DFT results

When a neutral Y vacancy defect (site 1 of 4) in Y6ScAlN8 (#10) (cell size N_atoms = 32) is calculated with r2SCAN, the mean outward shift of the defect site's first shell of neighbours is 0.119 Å and the largest shift of a host atom is 0.440 Å.
When a (11-20)-oriented TiWP2 surface (#164) (film 11.2 angstroms in thickness) is calculated with PBEsol, the surface energy is 2.16 J/m2.
We ran PBEsol on the (110) surface of PdAu3In (Cmcm) (8.0 Å film) and found that its density of states within about 0.2 eV of the Fermi level is 0.402 states/eV per atom.
We ran PBEsol on the (100) surface of Ag3Cu (P4/nmm) (8.5 Å film) and found that its surface energy is 1.31 J/m2.
We ran r2SCAN on Ca substituting for Co in Heusler MnCo2Si (Fm-3m) (1 in 16) and found that its density of states within about 0.4 eV of the Fermi level is 0.346 states/eV per atom, its spin polarisation near the Fermi level is 52.92 %, its net spin moment of the cell is 39.06 μB and its largest spin moment on one atom is 3.291 μB.
When the (100) surface of ZrNb2N (P4/nmm) (9.8 Å film) is calculated with r2SCAN, the mean distance to the nearest neighbour is 2.293 Å, the distance between the film's outermost nuclei is 8.293 Å and the shortest distance between two atoms is 1.952 Å.
We ran HSEsol on a (11-20)-oriented Nb2CuCS2 surface (#156) (film 8.3 angstroms in thickness) and found that its work function is 4.66 eV.
We ran PBEsol on a P-on-S substitution (site 1 of 5) in a sheet of TiSn4S5Se5 (on 1 of 10 sublattice sites) (remark: doubtful: it relaxed to a cell whose proportions differ from the given one's by over 8%) and found that its work function is 5.90 eV.
When an Al-on-Si substitution (site 2 of 5) in Ge6Si5C (#25) (on 1 of 20 sublattice sites) is calculated with MS-PBEl, the density of states within about 0.4 eV of the Fermi level is 0.093 states/eV per atom.
When a (110)-oriented Mg5Pd4In4 surface (#87) (film 8.6 angstroms in thickness) is calculated with HISS, the calculated band gap is 0.00 eV.
When a neutral C vacancy defect (site 4 of 8) in Ta4MoSi3C8 (#156) (cell size N_atoms = 48) is calculated with HSE12s, the density of states within about 0.4 eV of the Fermi level is 0.333 states/eV per atom.
We ran r2SCAN on a (11-20)-oriented NiCuAl2 surface (#160) (film 4.1 angstroms in thickness) and found that its mean distance to the nearest neighbour is 2.422 Å, its distance between the film's outermost nuclei is 2.940 Å and its shortest distance between two atoms is 2.328 Å.
When BaAl2O4 (C2) is calculated with r2SCAN (remark: doubtful: the cell is unstable against strain in DFT), the bulk modulus is 95 GPa.
We ran LDA on neutral antisite Te on the Se sublattice (site 3 of 3) in Pb6Se5Te (#47) (24 atoms per supercell, pure elements as reference) (remark: doubtful: it includes the strain energy of another functional's geometry) and found that its defect formation energy is 0.30 eV.
When a (0001)-oriented Ca3Mg4 surface (#176) (film 5.4 angstroms in thickness) is calculated with rMS-RPBEl (remark: doubtful), the density of states within about 0.2 eV of the Fermi level is 1.247 states/eV per atom.
We ran r2SCAN on a Se-on-S substitution (5-fold site) in In3S4 (#2) (on 1 of 20 sublattice sites) and found that its density of states within about 0.4 eV of the Fermi level is 0.184 states/eV per atom.
When the (010) surface of Ga2AlAs3 (Cc) (10.4 Å film) is calculated with HSE06, the calculated band gap is 1.90 eV.
When a Pb-on-P substitution (site 1 of 4) in CrSi4P4 (#1) (on 1 of 16 sublattice sites) is calculated with HSE06, the net spin moment of the cell is 9.087 μB and the largest spin moment on one atom is 2.586 μB.
When Mg4Bi3 (#220) is calculated with BLYP (remark: doubtful: it includes the strain energy of another functional's geometry), the energy of formation is -0.15 eV/atom.
When a (11-20) thin film of KIrS2 (~11 Å thick, indexed on the ordered crystal's axes, outermost K replaced by Cs) is calculated with PBEsol, the electron affinity is 2.34 eV.
We ran PBEsol on a Ti-on-Sc substitution in Sc2NiAl8 (#123) (on 1 of 8 sublattice sites) and found that its substitution energy is 0.44 eV.
When CuAuAgZn4 (P2/m) is calculated with LDA (remark: doubtful: it includes the strain energy of another functional's geometry), the energy of mixing from Au2AgZn4 and Cu2AgZn4 in the R-3m structure is 15.58 meV/atom.
We ran r2SCAN on a (10-10)-oriented LaScNiP2 surface (#186) (film 3.5 angstroms in thickness) and found that its surface energy is 1.55 J/m2.
When a (100)-oriented LaRhNiSnAs surface (#129) (film 12.8 angstroms in thickness) is calculated with r2SCAN, the mean distance to the nearest neighbour is 2.554 Å, the distance between the film's outermost nuclei is 11.58 Å and the shortest distance between two atoms is 2.313 Å.
When LaScO3 (lanthanum scandate) (#187) is calculated with MACE-MPA-0 (machine-learned potential), the lowest optical phonon at the zone centre (negative if imaginary) is 128.2 cm⁻¹.
When Y2Cr2C3 (C2/m) is calculated with PBEsol+DMFT, the largest lasting moment of a d shell in the paramagnet is 0.249 μB, the largest instantaneous moment of a d shell is 1.871 μB and the mass enhancement of the quasiparticles is 1.186.
When TaPd6Al (#123) is calculated with r2SCAN, the lattice constant a is 3.908 Å and the lattice constant c is 7.779 Å.
When a neutral Rh vacancy defect (site 3 of 3) in Y4Rh3Pt (#123) (cell size N_atoms = 32) is calculated with HSE06, the density of states within about 0.4 eV of the Fermi level is 0.410 states/eV per atom.
We ran PBEsol on a (110)-oriented Hf2Zr3C2N3 surface (#139) (film 9.2 angstroms in thickness) and found that its density of states within about 0.2 eV of the Fermi level is 0.209 states/eV per atom.
We ran SCAN+rVV10 on a (100)-oriented LaIrGa3 surface (#107) (film 4.3 angstroms in thickness) and found that its calculated band gap is 0.00 eV.
When AgZnGaS3 (#8) is calculated with HSE06, the calculated smallest direct gap is 1.931 eV.
We ran HSE06 on the (110) surface of LaNiGe2 (Pnma) (9.0 Å film) (remark: doubtful: it includes the strain energy of another functional's geometry) and found that its surface energy is 1.13 J/m2.